Ti3WAl2 in P4/mmm, Cr substituting for W, 1 in 4 by HSE06 → energy of substitution 1.1 eV
lead ferrotantalate in I4/m, (100) face, 5.6 Å film by rMS-RPBEl (remark: not the ground state) → electron affinity χ 2.8 eV
dipotassium cyanamide in C2/m, (100) face, 10.9 Å film by r²SCAN+D3(BJ) → VBM depth below vacuum 3.4 eV
SrAu2Al2, (100) surface slab, about 9 Å thick (on the ordered crystal's own axes), with Ge for the outermost Al by HSE06 → theoretical band gap 0.0 eV
TiMoSi in Pnma, (001) face, 8.0 Å film by HSE06 → theoretical band gap 0.0 eV
Ca3Al2P4 in C2/c, Zn on the Al site (Zn_{Al}), 1 in 8 by SevenNet-l3i5 (machine-learned potential) → energy of substitution 0.7 eV
LaCrSe3 in Pnma, (010) face, 7.9 Å film by PBEsol → mean nearest-neighbour (NN) spacing 2.523 Å, height difference between the highest and lowest nuclei in the film 6.577 Å, min. internuclear distance 2.362 Å
VPt7 in I4/mmm, (100) face, 9.7 Å film by PBEsol → net magnetic moment μ 0.1 Bohr magnetons per atom
Mg2LaAu4Zn in R-3m, (11-20) face, 11.3 Å film by r²SCAN (remark: doubtful) → electronic DOS in a window of about ±0.2 eV centered on the Fermi energy 0.541 states/eV per atom
ordered ZnSiP0.5SbAs0.5 in C2 by PBEsol+D3(BJ) → hole effective mass (harmonic mean over directions) 0.144 m0, alloy formation enthalpy from the C2 parent compounds Zn2Si2PAs3 and Zn2Si2PSb3 29.13 meV per atom
RuPSe in P21/c, (010) face, 5.9 Å film by rev-vdW-DF2 (remark: doubtful: it includes the strain energy of another functional's geometry) → specific surface energy 1.4 J m-2
titanium monosulphide in P-6m2, Re on the Ti site (Re_{Ti}), 1 in 18 by r²SCAN → electronic DOS in a window of about ±0.4 eV centered on the Fermi energy 0.379 states/eV per atom
GaMoO4F in P4/nmm, (100) surface, 6.8 Å film by PBEsol → specific surface energy 0.3 J m-2
ZnIn2Se3S in Cm by HSE06 → hole effective mass (harmonic mean over directions) 0.388 m0, alloy formation enthalpy from the P-42m parent compounds ZnIn2Se4 and ZnIn2S4 2.830 meV per atom
TiMo3 in Cmmm, (010) surface, 11.2 Å film by PET-OMAD-S (machine-learned potential) → specific surface energy 2.7 J m-2
W5Ir4Ni in P4/mmm, (110) surface, 5.8 Å film by HSE06 → theoretical band gap 0.0 eV